Calculated properties

ordered Ta2Ga0.5Al0.5C [P-6m2, #187], B atom occupying a C lattice site, 1/8 substitution; HSE06; electronic density of states near the Fermi level (within about 0.4 eV): 0.261 states/eV per atom
Sc4ZnPt7 [Imm2], middle pair; r²SCAN; electronic density of states near the Fermi level (within about 0.4 eV): 0.299 states/eV per atom
Ti4Zn [I4/mmm], Ta substituting for Ti (next to 12 Ti), 1 in 20; HISS (remark: doubtful: it relaxed to a cell whose proportions differ from the given one's by over 8%); electronic density of states near the Fermi level (within about 0.4 eV): 0.640 states/eV per atom
CaLaBi6 [P4/mmm, #123]; LDA (remark: doubtful); electronic density of states near the Fermi level (within about 0.4 eV): 0.583 states/eV per atom
Zr5NiSb3 [P63/mcm], Au substituting for Ni, 1 in 4; HSE06; electronic density of states near the Fermi level (within about 0.4 eV): 0.477 states/eV per atom
Y2Sc4Ge3O2 [I4/mmm, #139]; GAM; electronic density of states near the Fermi level (within about 0.4 eV): 0.476 states/eV per atom
TiIrSi [Pnma, #62], Cr atom occupying a Ti lattice site, 1/8 substitution; r²SCAN; electronic density of states near the Fermi level (within about 0.4 eV): 0.537 states/eV per atom; spin polarization ratio near the Fermi energy: -8.94 %; total magnetization of the cell: 1.04 μ_B; maximum atom-resolved spin moment: 3.103 μ_B
Ru2Pt3 [R-3m, #166], Pd atom occupying a Pt lattice site (next to 12 Pt), 1/21 substitution; PBEsol; electronic density of states near the Fermi level (within about 0.4 eV): 1.059 states/eV per atom
HfPdNiAl [P-6m2], neutral Ni-on-Pd antisite, 32-atom cell; HSE06; electronic density of states near the Fermi level (within about 0.4 eV): 0.422 states/eV per atom
Y4GaN3 [P6_3/mmc, #194], neutral Y vacancy defect (6-fold site), 48-atom simulation cell; r²SCAN (remark: doubtful); electronic density of states near the Fermi level (within about 0.4 eV): 0.240 states/eV per atom
MgHfZn2 [Fm-3m, #225], Ga atom occupying a Zn lattice site, 1/16 substitution; r2SCAN+SOC; electronic density of states near the Fermi level (within about 0.4 eV): 0.345 states/eV per atom
Sc6ZnAl5 [Cmmm, #65], neutral Al vacancy defect (site 3 of 3), 36-atom simulation cell; r²SCAN; electronic density of states near the Fermi level (within about 0.4 eV): 0.551 states/eV per atom
ordered Ta0.125Nb0.875As0.25P0.75 [Cm, #8]; SG4; electronic density of states near the Fermi level (within about 0.4 eV): 0.254 states/eV per atom
MnIr8 [I4/mmm, #139], neutral Ir vacancy defect (next to 11 Ir and 1 Mn), 27-atom simulation cell; r²SCAN; electronic density of states near the Fermi level (within about 0.4 eV): 0.911 states/eV per atom; spin polarization ratio near the Fermi energy: 1.92 %; maximum atom-resolved spin moment: 3.369 μ_B
Mg2Ir5CuB2 [P4/mbm, #127]; HSE06 (remark: doubtful); electronic density of states near the Fermi level (within about 0.4 eV): 0.270 states/eV per atom
TaWS3Se [Cm, #8]; rVV10; electronic density of states near the Fermi level (within about 0.4 eV): 0.509 states/eV per atom; G_VRH: 32.27 GPa; aggregate Young's modulus Y (VRH): 80.88 GPa; Poisson's ratio (Hill): 0.253
TiPdNi4 [F-43m, #216], In atom occupying a Pd lattice site, 1/4 substitution; AM05; electronic density of states near the Fermi level (within about 0.4 eV): 0.964 states/eV per atom
Fe3Pd3PtNi2 [Cm]; r²SCAN; electronic density of states near the Fermi level (within about 0.4 eV): 0.687 states/eV per atom; spin polarization ratio near the Fermi energy: -64.23 %; maximum atom-resolved spin moment: 3.353 μ_B; energy of mixing ΔE_mix (reference states: Fe3Pt4Ni2 and Fe3Pd4Ni2, both in space group C2/m): -0.324 meV/atom
rock-salt zirconium nitride, Ce atom occupying a Zr lattice site, 1/16 substitution; PBEsol; electronic density of states near the Fermi level (within about 0.4 eV): 0.360 states/eV per atom
Pt2GaSi [P2_1/m, #11]; r2SCAN+SOC; electronic density of states near the Fermi level (within about 0.4 eV): 0.217 states/eV per atom
Sr2Pt2Al3 [C2/m, #12]; LDA; electronic density of states near the Fermi level (within about 0.4 eV): 0.448 states/eV per atom
Nb2Cu3Al [P6_3/mmc, #194], Hf atom occupying a Nb lattice site, 1/12 substitution; PBEsol; electronic density of states near the Fermi level (within about 0.4 eV): 1.085 states/eV per atom; maximum atom-resolved spin moment: 0.000 μ_B; spin polarization ratio near the Fermi energy: -0.70 %
Co2AlSi2 [P-3m1, #164], Cd atom occupying an Al lattice site, 1/9 substitution; PBEsol; electronic density of states near the Fermi level (within about 0.4 eV): 0.368 states/eV per atom
Cu2Co2Al7 [C2/m]; PBEsol; electronic density of states near the Fermi level (within about 0.4 eV): 0.353 states/eV per atom